Computed values

Mg-Cu-In compound Mg3Cu8In (P3m1), Sn_Mg (next to 12 Cu, 1 In and 3 Mg), site fraction 1/9
functional: r²SCAN
density of states within about 0.4 eV of the Fermi level: 0.333 states/eV per atom

manganese iron zinc nitride MnFe2ZnN (P4/mmm)
functional: mBEEF
density of states within about 0.4 eV of the Fermi level: 0.685 states/eV per atom
spin polarisation near the Fermi level: -37.43 %
largest spin moment on one atom: 3.037 μB

niobium selenide Nb2Se3, Sb_Nb (site 1 of 2) in a sheet, site fraction 1/14
functional: HISS
remark: doubtful: the average over energy may be far from the value at the Fermi level itself, and can even change the other way
density of states within about 0.4 eV of the Fermi level: 0.144 states/eV per atom

Fe-Co-Pd-Ni compound Fe6Co2PdNi3 (P2/m)
functional: GGA-PBEsol
remark: doubtful
density of states within about 0.4 eV of the Fermi level: 1.048 states/eV per atom
spin polarisation near the Fermi level: -28.42 %

MAX-phase Nb2GaC
functional: rev-vdW-DF2
density of states within about 0.4 eV of the Fermi level: 0.412 states/eV per atom

ytterbium arsenide Yb4As3 (I-43d), N_i[0], periodic cell with 28 atoms
functional: MS0
density of states within about 0.4 eV of the Fermi level: 0.406 states/eV per atom

Nb2WS5Se (Cm), Va_Nb[0], periodic cell with 36 atoms
functional: HISS
density of states within about 0.4 eV of the Fermi level: 0.360 states/eV per atom

In4HgTe3 (P2/c), neutral Hg-on-In antisite (next to 2 Hg and 4 Te), 32-atom cell
functional: HSE12
density of states within about 0.4 eV of the Fermi level: 0.300 states/eV per atom

Ca-In-Ga compound Ca5InGa2 (Fmmm)
functional: BEEF-vdW
density of states within about 0.4 eV of the Fermi level: 0.833 states/eV per atom

lanthanum aluminum silicide La2AlSi (Pmc2_1), Al_La[0] (7-fold site), periodic cell with 32 atoms
functional: HSE
density of states within about 0.4 eV of the Fermi level: 0.631 states/eV per atom

calcium palladium arsenide Ca2Pd6As3 (P31m), Sc_Ca, site fraction 1/6
functional: HSE
density of states within about 0.4 eV of the Fermi level: 0.251 states/eV per atom

nickel telluride NiTe (R3m), S_Te, site fraction 1/15
functional: r²SCAN+SOC
density of states within about 0.4 eV of the Fermi level: 0.530 states/eV per atom

Hf-Fe compound HfFe5 (F-43m)
functional: GGA-PBEsol
density of states within about 0.4 eV of the Fermi level: 0.935 states/eV per atom
spin polarisation near the Fermi level: -24.09 %
largest spin moment on one atom: 2.818 μB

Sn2Si5C (Pm), Al_C, site fraction 1/4
functional: r²SCAN
density of states within about 0.4 eV of the Fermi level: 0.159 states/eV per atom

ScCuB (Cmcm), neutral Cu vacancy, 30-atom cell
functional: GGA-PBEsol
density of states within about 0.4 eV of the Fermi level: 0.412 states/eV per atom

Ba-Ag-Ga-Sn compound BaAg2GaSn (P4/nmm), Mg_Sn, 25% Mg-doped
functional: mBEEF
remark: doubtful
density of states within about 0.4 eV of the Fermi level: 0.458 states/eV per atom